Compound; System; Functional; Remark; net Bader charge of H [e]
H_i in a melt-quenched a-InGaZnO4 model, dT/dt = -3 K/ps during the quench; one H–Zn bond (1.77 Å) and one H–Ga bond (2.09 Å), first O neighbour of H at 2.22 Å, defect in the 0 charge state; r2SCAN meta-GGA; a learned potential made the glass; -0.15